{"compound": "tetragonal CaCuPtGe2", "space_group": "I-4m2, #119", "system": "calcium-site strontium (Sr_Ca), 1 in 5", "method": "r2SCAN+D3(BJ)-ATM", "substitution energy [eV]": 0.1}
{"compound": "inverse Heusler Fe2CoGe", "system": "germanium-site molybdenum (Mo_Ge), 1 in 8", "method": "DFT (PBEsol)", "substitution energy [eV]": 1.1}
{"compound": "tetragonal CsCaHF2", "space_group": "P4/mmm, #123", "system": "cesium-site strontium (Sr_Cs), 1 in 8", "method": "HSE06 hybrid DFT", "remark": "doubtful: it includes the strain energy of another functional's geometry", "substitution energy [eV]": 2.0}
{"compound": "TaNbN", "space_group": "P-3m1", "system": "Zr substituting for Nb, 1 in 8", "method": "r2SCAN+SOC", "substitution energy [eV]": -0.7}
{"compound": "HfPtS2Se2", "space_group": "P3m1", "system": "As substituting for Se (next to 3 Pt), 1 in 8", "method": "HSE06+D3(BJ)", "substitution energy [eV]": 1.0}
{"compound": "D024 TiPd3", "system": "palladium-site manganese (Mn_Pd) (site 2 of 2), 1 in 36", "method": "r2SCAN meta-GGA", "substitution energy [eV]": 0.7}
{"compound": "monoclinic ScHf3Al8", "space_group": "Cm, #8", "system": "aluminum-site gallium (Ga_Al) (site 2 of 4), 1 in 24", "method": "r2SCAN+SOC", "remark": "doubtful: it includes the strain energy of another functional's geometry", "substitution energy [eV]": 0.0}
{"compound": "orthorhombic RbKAuAs", "space_group": "Ama2, #40", "system": "gold-site zinc (Zn_Au), 1 in 8", "method": "MACE-MPA-0 (machine-learned potential)", "remark": "doubtful: it relaxed to a cell whose proportions differ from the given one's by over 8%", "substitution energy [eV]": 0.5}
{"compound": "γ-molybdenum monocarbide", "system": "molybdenum-site germanium (Ge_Mo), 1 in 18", "method": "HSE06 hybrid DFT", "substitution energy [eV]": 5.4}
{"compound": "hexagonal Ti2NAs", "space_group": "P63/mmc, #194", "system": "titanium-site lead (Pb_Ti), 1 in 16", "method": "HSE06 hybrid DFT", "substitution energy [eV]": 7.4}
{"compound": "monoclinic ScTe2", "space_group": "C2/m, #12", "system": "scandium-site titanium (Ti_Sc), 1 in 10", "method": "r2SCAN meta-GGA", "substitution energy [eV]": 1.3}
{"compound": "Mn5Si3-type Y5Si3", "system": "silicon-site lead (Pb_Si), 1 in 12", "method": "r2SCAN meta-GGA", "substitution energy [eV]": 0.3}
{"compound": "monoclinic ordered AlAs0.6Sb0.4", "space_group": "Cm, #8", "system": "antimony-site tin (Sn_Sb) (site 1 of 2), 1 in 6", "method": "r2SCAN meta-GGA", "substitution energy [eV]": 1.4}
{"compound": "GaBiO4", "space_group": "Cmmm", "system": "S substituting for O (next to 1 Bi and 2 Ga), 1 in 16", "method": "MS-B86bl", "remark": "doubtful: it includes the strain energy of another functional's geometry", "substitution energy [eV]": 2.7}
{"compound": "rhombohedral Zr3NbN4", "space_group": "R-3m, #166", "system": "niobium-site tantalum (Ta_Nb), 1 in 4", "method": "r2SCAN+SOC", "substitution energy [eV]": 0.1}
{"compound": "3C-elemental silver", "system": "rhenium at a substitutional site (Re_Ag), 1 in 27", "method": "PET-OMat-S (machine-learned potential)", "substitution energy [eV]": 3.4}